Computed values

bare tetragonal W2N(001), of the β-Mo2N type, etch step *NH + HCl(g) → Cl (on 2 W) + *NH-H (HCl splitting its H-Cl bond; once the site has reacted with 1 HCl), A = 1.46 nm² per surface cell by r²SCAN+rVV10 (remark: not checked against measurements; a barrierless path may exist; a higher saddle may lie on the way; a lower path may exist; the reference surface relaxed to a lower form; the saddle covers only a later part of the step; the surface is metastable, as it has a lower form) -> relative energy of the transition state, with the separated reactants as zero -1.26 eV
a-In₂O₃, reaction In-O + NH3 → In-NH2 + H-O of one molecule with one In-O bond, at one 2.15 Å In–O bond chosen for a low-energy product, with the attacked In bonded to 6 O and the leaving O bonded to 4 In at 95°, 103° and 124° to the bond by PBE0-D3(BJ) on r²SCAN+rVV10 geometries (remark: barely checked against measurements; a learned potential made the glass; other bonds change too; probably about 0.2 eV too low, to judge by coupled cluster on molecules; the search is unsure in glasses with a metal; leaves out any barrier to the bond's final parting) -> saddle-point energy (isolated molecule + pristine glass taken as zero) 1.50 eV, activation barrier ΔE‡ referenced to the molecule's most stable precursor state at the bond 0.83 eV
a-GeO₂, reaction Ge-O + NH3 → Ge-NH2 + H-O of one molecule with one Ge-O bond, for cleavage of one 1.75 Å bond selected for a low transition-state energy, where the attacked Ge has 4 O neighbors and the departing O has 2 Ge neighbors, with an Ge–O–Ge angle of 160° by PBE0-D3(BJ) on r²SCAN+rVV10 geometries (remark: barely checked against measurements; a learned potential made the glass; probably about 0.2 eV too low, to judge by coupled cluster on molecules; the product is barely a minimum) -> saddle-point energy (isolated molecule + pristine glass taken as zero) -0.19 eV, activation barrier ΔE‡ referenced to the molecule's most stable precursor state at the bond 0.88 eV
H-covered Si(001)-2×1 with rebonded SB steps, reaction SiH3(g) + H* → SiH4(g) (abstraction by a radical) at a surface Si atom that is rebonded to a step, lateral cell area of 4.73 nm² by RPBE//r²SCAN+rVV10 (remark: r2SCAN+rVV10 missed its lab check on barriers; a barrierless path may exist) -> ΔE‡ measured from the infinitely separated reactants 0.12 eV, reverse barrier height with respect to the products in their adsorbed state 0.48 eV